{"formula": "ordered Ba1.5Sr0.5OI2", "sg": "Cm", "xc": "GGA-PBE", "ΔH_mix relative to Sr2OI2 (Ibam) and Ba2OI2 (Ibam) [meV per atom]": 2.617}